{"compound": "reactant complex of the gas-phase reaction Ru(C2H5)Cp(CO) + Si(NH2)(OSiH3)3 → RuH(NHSi(OSiH3)3)(C2H5)Cp(CO)", "system": "singlet; second reactant: a molecular model of an amino group on oxide; surface modeled: silicon oxynitride", "method": "PBE0-D3(BJ)//ωB97X-D3(BJ)", "remark": "not checked against measurements", "enthalpy relative to the separated reactants at 298 K [kJ/mol]": -52.1}
{"compound": "product complex of the gas-phase protolysis Ru(dmpd)2 + N2H4 → Ru(NH2NH)(dmpd) + Hdmpd", "system": "singlet; Hdmpd: 2,4-dimethyl-1,3-pentadiene, dmpd: 2,4-dimethylpentadienyl", "method": "PW6B95-D3(BJ)//ωB97X-D3(BJ)", "remark": "not checked against measurements", "enthalpy relative to the separated reactants at 298 K [kJ/mol]": 59.0}
{"compound": "intermediate of the gas-phase protolysis Pt(MeCp)(CH3)2I + HI → Pt(MeCp)(CH3)I2 + CH4", "system": "2S + 1 = 1, sole reacting bonds: old Pt-C, new H-C", "method": "ωB97M-V//ωB97X-D3(BJ)", "remark": "not checked against measurements", "enthalpy relative to the separated reactants at 298 K [kJ/mol]": 86.1}
{"compound": "product complex of the gas-phase ligand exchange Rh(acac)(cod) + SiH3N(CH3)2 → Rh(N(CH3)2)(cod) + SiH3OC(CH3)(CHC(CH3)(O))", "system": "singlet; acac: acetylacetonate, cod: 1,5-cyclooctadiene", "method": "ωB97M-V//ωB97X-D3(BJ)", "remark": "not checked against measurements", "enthalpy relative to the separated reactants at 298 K [kJ/mol]": -30.9}
{"compound": "reactant complex of the gas-phase reaction Hf(MeCp)2(CH3)2 + Si(OH)(CH3)(OSiH3)2 → Hf(OSi(CH3)(OSiH3)2)(MeCp)2(CH3) + CH4", "system": "singlet; second reactant: a molecular model of a silanol beside a methyl; surface modeled: a low-k organosilicate", "method": "PW6B95-D3(BJ)//ωB97X-D3(BJ)", "remark": "not checked against measurements", "enthalpy relative to the separated reactants at 298 K [kJ/mol]": -32.7}
{"compound": "ligand-exchange intermediate for Pt(CH2CHCH2)2(g) + BH3(g) → PtH(CH2CHCH2)(g) + BH2CH2CHCH2(g)", "system": "spin singlet, original and newly formed bonds coexisting", "method": "r²SCAN-D4//ωB97X-D3(BJ)", "remark": "not checked against measurements", "enthalpy relative to the separated reactants at 298 K [kJ/mol]": -117.5}
{"compound": "the reactant complex of the gas-phase ligand exchange WH(O)Cl3 + AlH3 → WH2(O)Cl2 + AlH2Cl", "system": "singlet", "method": "PW6B95-D3(BJ)//ωB97X-D3(BJ)", "remark": "not checked against measurements", "enthalpy relative to the separated reactants at 298 K [kJ/mol]": -115.5}
{"compound": "an intermediate of the gas-phase abstraction MoO2Cl2 + GeH3 → MoO2Cl + GeH3Cl", "system": "doublet, with both the old and the new bonds", "method": "PW6B95-D3(BJ)//ωB97X-D3(BJ)", "remark": "not checked against measurements", "enthalpy relative to the separated reactants at 298 K [kJ/mol]": -69.2}
{"compound": "reactant complex of the gas-phase ligand exchange Nb(N(CH3)2)5 + AlH(CH3)2 → NbH(N(CH3)2)4 + Al(N(CH3)2)(CH3)2", "system": "calculated as a singlet", "method": "PBE0-D3(BJ)//ωB97X-D3(BJ)", "remark": "not checked against measurements", "enthalpy relative to the separated reactants at 298 K [kJ/mol]": -81.8}
{"compound": "the reactant complex of the gas-phase oxidative addition Ru(cod)(CO)2 + HCl → RuH(cod)Cl(CO)2", "system": "singlet; cod: 1,5-cyclooctadiene", "method": "ωB97M-V//ωB97X-D3(BJ)", "remark": "not checked against measurements", "enthalpy relative to the separated reactants at 298 K [kJ/mol]": -31.3}
{"compound": "pre-reactive complex for gas-phase ligand exchange between Sn(CH3)Cl and Al(CH3)3 to form Sn(CH3)2 and Al(CH3)2Cl", "system": "calculated as a singlet", "method": "ωB97M-V//ωB97X-D3(BJ)", "remark": "not checked against measurements", "enthalpy relative to the separated reactants at 298 K [kJ/mol]": -35.5}
{"compound": "prereaction complex for gas-phase formation of Sc(OOH)Br2 and HBr from ScBr3 and H2O2 by protonolysis", "system": "calculated as a singlet", "method": "PW6B95-D3(BJ)//ωB97X-D3(BJ)", "remark": "not checked against measurements", "enthalpy relative to the separated reactants at 298 K [kJ/mol]": -109.4}
{"compound": "product complex of the gas-phase protolysis W((CH3)3CN)2(N(CH3)2)2 + N2H4 → W((CH3)3CN)2(N(CH3)2)(NH2NH) + HN(CH3)2", "system": "calculated as a singlet", "method": "ωB97M-V//ωB97X-D3(BJ)", "remark": "not checked against measurements", "enthalpy relative to the separated reactants at 298 K [kJ/mol]": -38.2}
{"compound": "product complex of the gas-phase ligand exchange Co(Me-amd)2 + AlH3 → CoH(Me-amd) + AlH2(Me-amd)", "system": "quartet; Me-amd: N,N'-dimethylacetamidinate", "method": "PW6B95-D3(BJ)//ωB97X-D3(BJ)", "remark": "not checked against measurements", "enthalpy relative to the separated reactants at 298 K [kJ/mol]": -246.6}
{"compound": "product complex (PC) for the ligand exchange Ta(CH3)3Cl2(g) + AlCl3(g) → Ta(CH3)2Cl3(g) + Al(CH3)Cl2(g)", "system": "calculated as a singlet", "method": "PBE0-D3(BJ)//ωB97X-D3(BJ)", "remark": "not checked against measurements", "enthalpy relative to the separated reactants at 298 K [kJ/mol]": -83.1}
{"compound": "the product complex of the gas-phase abstraction Rh(C2H4)2(acac) + O → Rh(CH3C(O)CHC(CH2)O)(C2H4)2 + OH", "system": "triplet; acac: acetylacetonate", "method": "PBE0-D3(BJ)//ωB97X-D3(BJ)", "remark": "not checked against measurements", "enthalpy relative to the separated reactants at 298 K [kJ/mol]": -149.9}
{"compound": "intermediate of the gas-phase ligand exchange Ir(acac)(cod) + AlCl3 → Ir(cod)Cl + Al(acac)Cl2", "system": "singlet, with both the old and the new bonds; acac: acetylacetonate, cod: 1,5-cyclooctadiene", "method": "PW6B95-D3(BJ)//ωB97X-D3(BJ)", "remark": "not checked against measurements", "enthalpy relative to the separated reactants at 298 K [kJ/mol]": -150.2}
{"compound": "reactant complex of the gas-phase abstraction Ru(Me-amd)2(CO)2 + OH → Ru(CH3NC(CH2)NCH3)(Me-amd)(CO)2 + H2O", "system": "doublet; Me-amd: N,N'-dimethylacetamidinate", "method": "PW6B95-D3(BJ)//ωB97X-D3(BJ)", "remark": "not checked against measurements", "enthalpy relative to the separated reactants at 298 K [kJ/mol]": -38.5}
{"compound": "product complex of the gas-phase ligand exchange Rh(hfac)(CO)2 + AlCl3 → RhCl(CO)2 + Al(hfac)Cl2", "system": "singlet; hfac: hexafluoroacetylacetonate", "method": "ωB97M-V//ωB97X-D3(BJ)", "remark": "not checked against measurements", "enthalpy relative to the separated reactants at 298 K [kJ/mol]": -158.4}
{"compound": "the product complex of the gas-phase ligand exchange HfHI3 + SiH4 → HfH2I2 + SiH3I", "system": "singlet", "method": "PW6B95-D3(BJ)//ωB97X-D3(BJ)", "remark": "not checked against measurements", "enthalpy relative to the separated reactants at 298 K [kJ/mol]": 84.2}
{"compound": "prereaction complex for gas-phase formation of Mo(OH)2Cl3 and HCl from Mo(OH)Cl4 and H2O by protonolysis", "system": "doublet state", "method": "ωB97M-V//ωB97X-D3(BJ)", "remark": "not checked against measurements", "enthalpy relative to the separated reactants at 298 K [kJ/mol]": -61.2}
{"compound": "complex formed between CoCl2 and SiCl3 prior to the gas-phase abstraction yielding CoCl and SiCl4", "system": "triplet spin state", "method": "PW6B95-D3(BJ)//ωB97X-D3(BJ)", "remark": "not checked against measurements", "enthalpy relative to the separated reactants at 298 K [kJ/mol]": -113.0}
{"compound": "product complex of the gas-phase ligand exchange Rh(Me-amd)(CO)2 + Al(CH3)3 → Rh(CH3)(CO)2 + Al(Me-amd)(CH3)2", "system": "singlet; Me-amd: N,N'-dimethylacetamidinate", "method": "PW6B95-D3(BJ)//ωB97X-D3(BJ)", "remark": "not checked against measurements", "enthalpy relative to the separated reactants at 298 K [kJ/mol]": -149.5}
{"compound": "product complex of the gas-phase protolysis Ni(CH2CHCH2)Cp + PH3 → Ni(CH2CHCH2)(PH2) + CpH", "system": "calculated as a singlet", "method": "PBE0-D3(BJ)//ωB97X-D3(BJ)", "remark": "not checked against measurements", "enthalpy relative to the separated reactants at 298 K [kJ/mol]": 15.1}